Computed values

the aqueous cleavage of the Si-Ge bond of Si(GeH3)3-GeH3 (a cluster model of SiGe) by F⁻ with NH4⁺, 3 further explicit waters, etchant at 1 mol/L, its parts already together, associative path by PBE0-D3(BJ)/SMD//B3LYP-D4 (remark: this method missed its lab check; the change with temperature is unreliable; ωB97M-V's barriers for Ge and SiGe are far above those from measured etch rates) => decadic logarithm of the Eyring–Polanyi rate per bond in s⁻¹ at 80 °C with the pre-formed etchant complex at 1 mol dm⁻³ -7.9
Ti–O bond cleavage in Ti(OH)3-OTi(OH)3 (a cluster model of TiO2) by HF2⁻ in aqueous solution, 2 extra explicit H2O, [etchant] = 1 M, incoming ligand coordinates to the metal first by r²SCAN-D4/SMD//B3LYP-D4 (remark: this method missed its lab check; the change with temperature is unreliable; the metal has fewer neighbors than in many solids, so may react far more easily than its film; the metal may hold too few waters; ωB97M-V's barriers on metals are below measured ones; forms with a further bridge, which can be much lower, were left out) => log10 of the per-bond transition state theory rate in s⁻¹ at 80 °C in 1 M etchant 6.9
oxidation of the Al–P bond in the AlP cluster model Al(OH)2(H2O)-PH2 by H2O2 in aqueous solution, reactants plus 3 explicit H2O, etchant conc. 1 M, multistep oxidative route by DLPNO-CCSD(T)/CBS//B3LYP-D4 plus ωB97M-V/SMD solvation (remark: this method missed its lab check; the change with temperature is unreliable; B3LYP-D4 and ωB97M-V disagree, so the saddle may be misplaced; the metal has fewer neighbors than in many solids, so may react far more easily than its film; the metal may hold too few waters; ωB97M-V's barriers on metals are below measured ones) => log10 of the per-bond transition state theory rate in s⁻¹ at 80 °C in 1 M etchant 3.8
zinc–oxygen bond breaking in Zn(OH)(H2O)2–OGa(OH)2(H2O) on reaction with H3PO4 in water (cluster model of an oxide of indium, gallium, zinc or tin, for example IGZO or ITO), 3 extra explicit H2O, [etchant] = 1 M, incoming ligand coordinates to the metal first by PBE0-D3(BJ)/SMD//B3LYP-D4 (remark: this method missed its lab check; the change with temperature is unreliable; the metal has fewer neighbors than in many solids, so may react far more easily than its film; the metal may hold too few waters; ωB97M-V's barriers on metals are below measured ones; forms with a further bridge, which can be much lower, were left out) => log10 of the per-bond transition state theory rate in s⁻¹ at 80 °C in 1 M etchant 10.1, log10 of the per-bond transition state theory rate in s⁻¹ at 160 °C in 1 M etchant 10.3
Si–O bond cleavage in SiF3-OSi(OH)3 (a cluster model of SiO2) by OH⁻ in aqueous solution, 6 additional explicit water molecules, 1 M etchant, associative mechanism by PBE0-D3(BJ)/SMD//B3LYP-D4 (remark: this method missed its lab check; the change with temperature is unreliable) => log10 of the per-bond transition state theory rate in s⁻¹ at 80 °C in 1 M etchant 4.0
reaction of aqueous OH⁻ and N(CH3)4⁺ with SiH2(SiH3)-H that breaks its Si-H bond (a cluster representing silicon), associative mechanism, 3 additional explicit waters, preformed etchant complex at 1 mol/L by PBE0-D3(BJ)/SMD//B3LYP-D4 (remark: this method missed its lab check; the change with temperature is unreliable) => decadic logarithm of the Eyring–Polanyi rate per bond in s⁻¹ at 80 °C with the pre-formed etchant complex at 1 mol dm⁻³ 2.9
Si–O bond cleavage in Si(OSiH3)(OH)F-OSiH3 (SiO2 cluster model) by two HF molecules in aqueous solution, associative mechanism, 3 additional explicit waters, preformed etchant complex at 1 mol/L by r²SCAN-D4/SMD//B3LYP-D4 (remark: this method missed its lab check; the change with temperature is unreliable) => decadic logarithm of the Eyring–Polanyi rate per bond in s⁻¹ at 80 °C with the pre-formed etchant complex at 1 mol dm⁻³ 4.7
aqueous-phase reaction Si(OSiH3)3-OH + H2O (+ CH3COOH) breaking the Si-O bond (cluster model of SiO2), 3 additional explicit water molecules, 1 M etchant, associative mechanism by LC-ωPBE-D3(BJ)/SMD//B3LYP-D4 (remark: this method missed its lab check; the change with temperature is unreliable) => log10 of the per-bond transition state theory rate in s⁻¹ at 80 °C in 1 M etchant 1.2